c-BN, Be atom occupying a B lattice site, charge -1, atom: B with 4 N at 1.52 to 1.58 Å, 2.5 Å from the defect by PBEsol ΔSCF on r²SCAN geometries (remark: such values missed their lab check, which had only other elements) => ΔE_B(B 1s) relative to the perfect crystal -0.77 eV
single O vacancy near where Al2O3 meets the As-terminated (001) face of GaAs, 4.7 Å from the upper As-terminated (001) face of GaAs, interface 1, into amorphous Al2O3, 2 Al bonded by DFT-HSE06 (remark: one site in one model; one charge is only metastable; this method missed its lab check) => (+1/0) charge transition level above the VBM of GaAs -1.02 eV, thermodynamic transition level (+1/0), energy below the conduction band edge of GaAs 2.27 eV, +1/0 CTL referenced to the VBM of amorphous Al2O3 2.89 eV, depth of the (+1/0) defect level below the conduction band edge of amorphous Al2O3 2.55 eV
a-SiO2 (4.1 OH/nm²), band of the Si-O stretch of OH bonded to Si (mixed with the bend of OH bonded to Si; motion of the slab's own bonds; the higher in wavenumber of 2 such; one mode per cell) at the reacting site before the step O-H* + SiMe3(NEt2) → O-SiMe2(NEt2)* + CH4, cell area 1.5 nm² by DFT-PBEsol (remark: not checked against measurements; one small patch, and a learned potential made the glass; rough, from few k-points) => integrated IR absorption intensity per cell, summed over both in-plane polarisations 41 km/mol
triclinic Ge4Se3S (No. 2), Si atom occupying a Se lattice site, ordered alloy, Wyckoff position 2i, coordinated by 3 Ge at an average distance of 2.57 Å by DFT-HSE06 (remark: a charge may not be stable) => transition level (4+/2+) above E_v 0.13 eV, transition level (4+/2+) below E_c 1.33 eV, acceptor ionization energy (0/−) 0.58 eV, acceptor level (0/−) below E_c 0.88 eV, double acceptor level (−/2−) above E_v 0.60 eV, double acceptor level (−/2−) below E_c 0.87 eV
orthorhombic TiSi (No. 62), freestanding 1.45-nm-thick (010)-oriented thin film, 8-layer slab by DFT-r2SCAN => electronic density of states at the Fermi energy, N(E_F) 0.407 states/(eV atom)
bromine-modified reconstructed m-HfO2(001), with O replaced by 2 Br (2.8 per 100 Å²), recoil ejection of HfBr2 from the surface, HfBr2 (bridging ligands included) given a 11.77 eV kick normal to and out of the surface, 3 Hf-O and 2 Br-Hf bonds to the surface, Hf lying 2.47 Å below the top atom, 1.06 nm² lateral cell, 0 K, one MD run, desorbing fragment = kicked atoms with retained ligands, minus any fragments that broke loose by r²SCAN molecular dynamics (remark: may be off, as the trajectory didn't conserve energy well) => retarding force on the leaving fragment at 284.03 fs 0.58 eV/Å, retarding force on the leaving fragment at 380.03 fs -1.27 eV/Å
β-ZrF4(100) with one added ZrF4 unit, reaction Zr* + 4 F* + 3 H2(g) → ZrH3F(g) + 3 HF(g) at the added Zr atom (originally bonded to 6 F), 1.54 nm² cell by r²SCAN+rVV10 (remark: this method missed its lab check on which materials etch) => overall reaction energy per atom removed 9.14 eV
gas-phase ligand exchange Rh(hfac)(CO)2 + SiH(CH3)3 → RhH(CO)2 + Si(CH3)3(OC(CF3)(CHC(CF3)(O))), hfac: hexafluoroacetylacetonate by PW6B95-D3(BJ)//ωB97X-D3(BJ) (remark: not checked against measurements) => heat of reaction ΔH at 298 K 82.7 kJ/mol
clean (10-10) facet of AlN, etch step CF3I(g) → CF2 (on 1 Al) + F (on 1 Al) + I (on 1 Al), where the CF2 is held only through its F, with no bond from its C to the surface (CF3I breaking its C-I bond), 0.93 nm² surface cell by HSE06-D3(BJ)//r²SCAN+rVV10 (remark: not checked against measurements) => E_a (from the adsorbed state) 1.22 eV, TS energy relative to isolated reactants -0.03 eV
initially bare Ru(0001), then modified (added Cl: 5.3 per nm²), recoil ejection of RuCl from the surface, kick along the outward normal to the group fragment of 1 Ru and 1 Cl as a whole with ligands that it shared with its neighbours, which has 9 Ru-Ru and 2 Cl-Ru bonds to the surface and whose Ru lies 1.96 Å below the highest atom, 0.76 nm² cell at 0 K, one trajectory after a recoil of 9.321 eV by r²SCAN molecular dynamics => change in potential energy ΔU at t = 15.41 fs 1.32 eV, change in potential energy ΔU at t = 31.72 fs 2.67 eV, change in potential energy ΔU at t = 49.36 fs 3.83 eV, change in potential energy ΔU at t = 69.58 fs 5.15 eV, change in potential energy ΔU at t = 91.24 fs 5.99 eV, change in potential energy ΔU at t = 118.25 fs 6.97 eV
Al_Si near the interface of the SiO2-capped polar faces of Al0.25Ga0.75N, 1.9 Å into the amorphous SiO2 from interface 2, the N face, (000-1), of Al0.25Ga0.75N against SiO2, at a site bonded to 1 N + 3 O, Fermi level at the VBM of Al0.25Ga0.75N, against fcc Al and Si by DFT-r2SCAN (remark: one site in one model; not checked against measurements) => formation energy, charge state 0 1.14 eV, formation energy, charge state -1 1.95 eV
displacement of 2 H2O from aqueous [Rh(H2O)6]³⁺ by one C2O4²⁻ ion to form [Rh(C2O4)(H2O)4]⁺, ligand, in any protonation state: oxalate by ωB97M-V/C-PCM//B3LYP-D4 with no outer waters (remark: the same calculation in ωB97M-V/SMD missed its lab check) => binding constant expressed as log10 K at 25 °C 42.7